First-principles data

At the r²SCAN level, the (100) surface of TaNbC2 in C2/m (11.1 Å film) shows a density of states within about 0.2 eV of the Fermi energy of 0.272 states/eV per atom. At the LDA level, the (10-10) facet of hcp Ru (11.6 Å thick film) shows a density of states within about 0.2 eV of the Fermi energy of 1.123 states/eV per atom. According to LDA, the (0001) facet of hcp Ag (9.6 Å thick film) has a density of states within about 0.2 eV of the Fermi energy of 0.308 states/eV per atom. According to GGA-PBEsol, beta-LiAg in Pm-3m has a density of states within about 0.2 eV of the Fermi energy of 0.292 states/eV per atom. At the GGA-PBEsol level, the (111) surface of fluorite-type CoSi2 in Fm-3m (12.2 Å film) shows a density of states within about 0.2 eV of the Fermi energy of 0.510 states/eV per atom. At the GGA-PBEsol level, the (11-20) facet of rhombohedral Zr2CN in R-3m (4.9 Å thick film) shows a density of states within about 0.2 eV of the Fermi energy of 0.413 states/eV per atom. At the GGA-PBE level, a (010) film of WMoSi4 (about 8 Å thick ({001} on the underlying tetragonal axes), with As for the outermost Si) (remark: doubtful) shows a density of states within about 0.2 eV of the Fermi energy of 0.782 states/eV per atom. At the GGA-PBEsol level, a (10-10) slab of CrSb (chromium antimonide) (approx. thickness 10 Å, As instead of the outermost Sb) shows a density of states within about 0.2 eV of the Fermi energy of 0.476 states/eV per atom, a spin polarization near the Fermi level of 71.08 % and a maximum local spin moment of 3.694 μB. At the GGA-PBEsol level, the (110) facet of B2 YIr in Pm-3m (14.3 Å thick film) (remark: doubtful) shows a density of states within about 0.2 eV of the Fermi energy of 0.573 states/eV per atom. At the GGA-PBE level, the (101) facet of tetragonal WSi2 (5.9 Å thick film) shows a density of states within about 0.2 eV of the Fermi energy of 0.639 states/eV per atom. At the SCAN level, a nanosheet of hexagonal NbSe2 (niobium selenide) in P6_3/mmc (2 layers thick) shows a density of states within about 0.2 eV of the Fermi energy of 0.858 states/eV per atom. At the r²SCAN level, the (100) facet of orthorhombic ordered Zr0.5Ti0.5Si in Pmn2_1 (5.6 Å thick film) shows a density of states within about 0.2 eV of the Fermi energy of 0.460 states/eV per atom. At the GGA-PBE level, the (100) facet of tetragonal NaAlGe (sodium aluminum germanide) in P4/nmm (10.4 Å thick film) shows a density of states within about 0.2 eV of the Fermi energy of 0.179 states/eV per atom. According to GGA-PBEsol, the (0001) facet of hexagonal Ge in P6_3/mmc (12.4 Å thick film) has a density of states within about 0.2 eV of the Fermi energy of 0.464 states/eV per atom. At the GGA-PBE level, hexagonal FeSe (iron selenide) in P6_3mc (remark: not the ground state) shows a density of states within about 0.2 eV of the Fermi energy of 1.906 states/eV per atom, a Fermi velocity averaged over the Fermi surface of 1.297 10⁵ m/s, a spin polarization near the Fermi level of -71.44 % and a maximum local spin moment of 3.171 μB. At the GGA-PBE level, the (0001) surface of C40 TaSi2 in P6222 (13.1 Å film) shows a density of states within about 0.2 eV of the Fermi energy of 0.634 states/eV per atom.